First-principles data

Crystal	System	Theory	Remark	Result
the gas-phase reaction AlEt3(NH2Me) → AlEt3 + MeNH2	-	a collision-limit estimate on CCSD(T)//PBE0-D3(BJ)	not checked against measurements	log10 of the upper limit to the high-pressure-limit rate constant (s⁻¹) at 200 °C 5.8; log10 of the upper limit to the high-pressure-limit rate constant (s⁻¹) at 300 °C 8.0; log10 of the upper limit to the high-pressure-limit rate constant (s⁻¹) at 400 °C 9.5
the gas-phase reaction TiMe3 → TiMe2 + Me	-	a collision-limit estimate on PBE0-D3(BJ)	not checked against measurements	log10 of the upper limit to the high-pressure-limit rate constant (s⁻¹) at 200 °C -11.2; log10 of the upper limit to the high-pressure-limit rate constant (s⁻¹) at 300 °C -6.1; log10 of the upper limit to the high-pressure-limit rate constant (s⁻¹) at 400 °C -2.6
gas-phase reaction LaCp3(thf) → LaCp3 + THF	thf: tetrahydrofuran	a collision-limit estimate on r2SCAN-D4//PBE0-D3(BJ)	not checked against measurements	log10 of the upper limit to the high-pressure-limit rate constant (s⁻¹) at 200 °C 10.6; log10 of the upper limit to the high-pressure-limit rate constant (s⁻¹) at 300 °C 12.0; log10 of the upper limit to the high-pressure-limit rate constant (s⁻¹) at 400 °C 12.9
gas-phase reaction AlCl(OiPr)2 → AlCl(OiPr) + OiPr	-	a collision-limit estimate on PBE0-D3(BJ)	not checked against measurements	log10 of the upper limit to the high-pressure-limit rate constant (s⁻¹) at 200 °C -29.7; log10 of the upper limit to the high-pressure-limit rate constant (s⁻¹) at 300 °C -21.0; log10 of the upper limit to the high-pressure-limit rate constant (s⁻¹) at 400 °C -14.8
gas-phase reaction Ge(acac)2 → Ge(acac) + acac	acac: acetylacetonato	a collision-limit estimate on r2SCAN-D4//PBE0-D3(BJ)	not checked against measurements	log10 of the upper limit to the high-pressure-limit rate constant (s⁻¹) at 200 °C -16.4; log10 of the upper limit to the high-pressure-limit rate constant (s⁻¹) at 300 °C -9.9; log10 of the upper limit to the high-pressure-limit rate constant (s⁻¹) at 400 °C -5.4
gas-phase reaction GeH3(OMe) → GeH3 + OMe	-	a collision-limit estimate on PBE0-D3(BJ)	not checked against measurements	log10 of the upper limit to the high-pressure-limit rate constant (s⁻¹) at 200 °C -19.5; log10 of the upper limit to the high-pressure-limit rate constant (s⁻¹) at 300 °C -13.0; log10 of the upper limit to the high-pressure-limit rate constant (s⁻¹) at 400 °C -8.4
the gas-phase reaction GaH2(OSiMe3) → GaH2 + OSiMe3	-	a collision-limit estimate on PBE0-D3(BJ)	not checked against measurements	log10 of the upper limit to the high-pressure-limit rate constant (s⁻¹) at 200 °C -30.7; log10 of the upper limit to the high-pressure-limit rate constant (s⁻¹) at 300 °C -22.2; log10 of the upper limit to the high-pressure-limit rate constant (s⁻¹) at 400 °C -16.1
gas-phase reaction Ir(thd)(C2H4)2 → Ir(C2H4)2 + thd	thd: 2,2,6,6-tetramethyl-3,5-heptanedionato	a collision-limit estimate on ωB97M-V//PBE0-D3(BJ)	not checked against measurements	log10 of the upper limit to the high-pressure-limit rate constant (s⁻¹) at 200 °C -18.6; log10 of the upper limit to the high-pressure-limit rate constant (s⁻¹) at 300 °C -11.4; log10 of the upper limit to the high-pressure-limit rate constant (s⁻¹) at 400 °C -6.4
gas-phase reaction BMe2(OtBu) → BMe2 + OtBu	-	a collision-limit estimate on PBE0-D3(BJ)	not checked against measurements	log10 of the upper limit to the high-pressure-limit rate constant (s⁻¹) at 200 °C -39.4; log10 of the upper limit to the high-pressure-limit rate constant (s⁻¹) at 300 °C -29.0; log10 of the upper limit to the high-pressure-limit rate constant (s⁻¹) at 400 °C -21.8
gas-phase reaction Ag(NMe2) → Ag + NMe2	-	a collision-limit estimate on r2SCAN-D4//PBE0-D3(BJ)	not checked against measurements	log10 of the upper limit to the high-pressure-limit rate constant (s⁻¹) at 200 °C 4.4; log10 of the upper limit to the high-pressure-limit rate constant (s⁻¹) at 300 °C 6.5; log10 of the upper limit to the high-pressure-limit rate constant (s⁻¹) at 400 °C 7.9
gas-phase reaction Se(OiPr)2 → Se(OiPr) + OiPr	-	a collision-limit estimate on r2SCAN-D4//PBE0-D3(BJ)	not checked against measurements	log10 of the upper limit to the high-pressure-limit rate constant (s⁻¹) at 200 °C -4.9; log10 of the upper limit to the high-pressure-limit rate constant (s⁻¹) at 300 °C -0.5; log10 of the upper limit to the high-pressure-limit rate constant (s⁻¹) at 400 °C 2.6
gas-phase reaction RhCp(CO)(py) → RhCp(CO) + pyridine	py: pyridine	a collision-limit estimate on r2SCAN-D4//PBE0-D3(BJ)	not checked against measurements; the program warned about an electronic state; a ground state's spin is unsure	log10 of the upper limit to the high-pressure-limit rate constant (s⁻¹) at 200 °C 1.3; log10 of the upper limit to the high-pressure-limit rate constant (s⁻¹) at 300 °C 4.4; log10 of the upper limit to the high-pressure-limit rate constant (s⁻¹) at 400 °C 6.5
gas-phase reaction Co(MeCp)(chd) → Co(chd) + MeCp	chd: 1,3-cyclohexadiene	a collision-limit estimate on CCSD(T)//PBE0-D3(BJ)	not checked against measurements; a ground state's spin is unsure; a large T1 diagnostic	log10 of the upper limit to the high-pressure-limit rate constant (s⁻¹) at 200 °C -33.5; log10 of the upper limit to the high-pressure-limit rate constant (s⁻¹) at 300 °C -23.9; log10 of the upper limit to the high-pressure-limit rate constant (s⁻¹) at 400 °C -17.1
gas-phase reaction SiMe3(SMe) → SiMe3 + SMe	-	a collision-limit estimate on PBE0-D3(BJ)	not checked against measurements	log10 of the upper limit to the high-pressure-limit rate constant (s⁻¹) at 200 °C -21.4; log10 of the upper limit to the high-pressure-limit rate constant (s⁻¹) at 300 °C -14.5; log10 of the upper limit to the high-pressure-limit rate constant (s⁻¹) at 400 °C -9.6
gas-phase reaction MoF5I → MoF5 + I	-	a collision-limit estimate on PBE0-D3(BJ)	not checked against measurements	log10 of the upper limit to the high-pressure-limit rate constant (s⁻¹) at 200 °C 10.6; log10 of the upper limit to the high-pressure-limit rate constant (s⁻¹) at 300 °C 11.7; log10 of the upper limit to the high-pressure-limit rate constant (s⁻¹) at 400 °C 12.5
gas-phase reaction SbH2(vinyl) → SbH2 + vinyl	-	a collision-limit estimate on PBE0-D3(BJ)	not checked against measurements	log10 of the upper limit to the high-pressure-limit rate constant (s⁻¹) at 200 °C -10.7; log10 of the upper limit to the high-pressure-limit rate constant (s⁻¹) at 300 °C -5.7; log10 of the upper limit to the high-pressure-limit rate constant (s⁻¹) at 400 °C -2.1
gas-phase reaction Zr(NMe2) → Zr + NMe2	-	a collision-limit estimate on ωB97M(2)//PBE0-D3(BJ)	not checked against measurements; a ground state's spin is unsure; spin-orbit coupling is treated only roughly	log10 of the upper limit to the high-pressure-limit rate constant (s⁻¹) at 200 °C -20.7; log10 of the upper limit to the high-pressure-limit rate constant (s⁻¹) at 300 °C -14.1; log10 of the upper limit to the high-pressure-limit rate constant (s⁻¹) at 400 °C -9.5
gas-phase reaction InMe2(StBu) → InMe2 + StBu	-	a collision-limit estimate on ωB97M(2)//PBE0-D3(BJ)	not checked against measurements	log10 of the upper limit to the high-pressure-limit rate constant (s⁻¹) at 200 °C -15.6; log10 of the upper limit to the high-pressure-limit rate constant (s⁻¹) at 300 °C -9.5; log10 of the upper limit to the high-pressure-limit rate constant (s⁻¹) at 400 °C -5.2
gas-phase reaction LiI → Li + I	-	a collision-limit estimate on CCSD(T)//PBE0-D3(BJ)	not checked against measurements	log10 of the upper limit to the high-pressure-limit rate constant (s⁻¹) at 200 °C -22.5; log10 of the upper limit to the high-pressure-limit rate constant (s⁻¹) at 300 °C -16.0; log10 of the upper limit to the high-pressure-limit rate constant (s⁻¹) at 400 °C -11.5
the gas-phase reaction Ca(C5Me5)2 → Ca(C5Me5) + C5Me5	-	a collision-limit estimate on PBE0-D3(BJ)	not checked against measurements	log10 of the upper limit to the high-pressure-limit rate constant (s⁻¹) at 200 °C -16.2; log10 of the upper limit to the high-pressure-limit rate constant (s⁻¹) at 300 °C -9.7; log10 of the upper limit to the high-pressure-limit rate constant (s⁻¹) at 400 °C -5.1
gas-phase reaction RuCpMe(CO)2 → RuMe(CO)2 + Cp	-	a collision-limit estimate on CCSD(T)//PBE0-D3(BJ)	not checked against measurements	log10 of the upper limit to the high-pressure-limit rate constant (s⁻¹) at 200 °C -27.6; log10 of the upper limit to the high-pressure-limit rate constant (s⁻¹) at 300 °C -19.1; log10 of the upper limit to the high-pressure-limit rate constant (s⁻¹) at 400 °C -13.1
gas-phase reaction CoCp(CO)(CNMe) → CoCp(CNMe) + CO	CNMe: methyl isocyanide	a collision-limit estimate on ωB97M(2)//PBE0-D3(BJ)	not checked against measurements; far from the other functionals	log10 of the upper limit to the high-pressure-limit rate constant (s⁻¹) at 200 °C -14.5; log10 of the upper limit to the high-pressure-limit rate constant (s⁻¹) at 300 °C -8.8; log10 of the upper limit to the high-pressure-limit rate constant (s⁻¹) at 400 °C -4.8
the gas-phase reaction FeCpCl(CO)2 → FeCp(CO)2 + Cl	-	a collision-limit estimate on PBE0-D3(BJ)	not checked against measurements	log10 of the upper limit to the high-pressure-limit rate constant (s⁻¹) at 200 °C -13.6; log10 of the upper limit to the high-pressure-limit rate constant (s⁻¹) at 300 °C -8.2; log10 of the upper limit to the high-pressure-limit rate constant (s⁻¹) at 400 °C -4.4
the gas-phase reaction SeH(iBu) → SeH + iBu	-	a collision-limit estimate on PBE0-D3(BJ)	not checked against measurements	log10 of the upper limit to the high-pressure-limit rate constant (s⁻¹) at 200 °C -10.7; log10 of the upper limit to the high-pressure-limit rate constant (s⁻¹) at 300 °C -5.6; log10 of the upper limit to the high-pressure-limit rate constant (s⁻¹) at 400 °C -2.1
the gas-phase reaction TiCp2(OiPr)2 → TiCp2(OiPr) + OiPr	-	a collision-limit estimate on r2SCAN-D4//PBE0-D3(BJ)	not checked against measurements	log10 of the upper limit to the high-pressure-limit rate constant (s⁻¹) at 200 °C -10.8; log10 of the upper limit to the high-pressure-limit rate constant (s⁻¹) at 300 °C -5.3; log10 of the upper limit to the high-pressure-limit rate constant (s⁻¹) at 400 °C -1.4
gas-phase reaction [Zr(OMe)4]2 → 2 Zr(OMe)4	-	a collision-limit estimate on PBE0-D3(BJ)	not checked against measurements	log10 of the upper limit to the high-pressure-limit rate constant (s⁻¹) at 200 °C 4.2; log10 of the upper limit to the high-pressure-limit rate constant (s⁻¹) at 300 °C 6.5; log10 of the upper limit to the high-pressure-limit rate constant (s⁻¹) at 400 °C 8.1
gas-phase reaction SnCl3(OMe) → SnCl2(OMe) + Cl	-	a collision-limit estimate on PBE0-D3(BJ)	not checked against measurements	log10 of the upper limit to the high-pressure-limit rate constant (s⁻¹) at 200 °C -20.5; log10 of the upper limit to the high-pressure-limit rate constant (s⁻¹) at 300 °C -13.9; log10 of the upper limit to the high-pressure-limit rate constant (s⁻¹) at 400 °C -9.3
gas-phase reaction [TaBr5]2 → 2 TaBr5	-	a collision-limit estimate on ωB97M-V//PBE0-D3(BJ)	not checked against measurements	log10 of the upper limit to the high-pressure-limit rate constant (s⁻¹) at 200 °C 12.9
gas-phase reaction MoO2Cl2(PMe3) → MoO2Cl2 + PMe3	-	a collision-limit estimate on PBE0-D3(BJ)	not checked against measurements	log10 of the upper limit to the high-pressure-limit rate constant (s⁻¹) at 200 °C 6.7; log10 of the upper limit to the high-pressure-limit rate constant (s⁻¹) at 300 °C 8.8; log10 of the upper limit to the high-pressure-limit rate constant (s⁻¹) at 400 °C 10.2
gas-phase reaction Y(iPr-fmd)3 → Y(iPr-fmd)2 + iPr-fmd	iPr-fmd: N,N'-diisopropylformamidinato	a collision-limit estimate on ωB97M(2)//PBE0-D3(BJ)	not checked against measurements; the functionals disagree widely	log10 of the upper limit to the high-pressure-limit rate constant (s⁻¹) at 200 °C -33.7; log10 of the upper limit to the high-pressure-limit rate constant (s⁻¹) at 300 °C -23.8; log10 of the upper limit to the high-pressure-limit rate constant (s⁻¹) at 400 °C -16.8
gas-phase reaction MoI5 → MoI4 + I	-	a collision-limit estimate on CCSD(T)//PBE0-D3(BJ)	not checked against measurements	log10 of the upper limit to the high-pressure-limit rate constant (s⁻¹) at 200 °C 8.5; log10 of the upper limit to the high-pressure-limit rate constant (s⁻¹) at 300 °C 9.9; log10 of the upper limit to the high-pressure-limit rate constant (s⁻¹) at 400 °C 10.8
the gas-phase reaction GaEt3(NMe3) → GaEt3 + NMe3	-	a collision-limit estimate on r2SCAN-D4//PBE0-D3(BJ)	not checked against measurements	log10 of the upper limit to the high-pressure-limit rate constant (s⁻¹) at 200 °C 9.7; log10 of the upper limit to the high-pressure-limit rate constant (s⁻¹) at 300 °C 11.2; log10 of the upper limit to the high-pressure-limit rate constant (s⁻¹) at 400 °C 12.3